First-principles data

* VO2 (space group Cmcm), (110) surface, 4.7 Å film: PBEsol+SOC workfunction 5.76 eV; vs measured: VO2 (P21/c): work function = 4.81 eV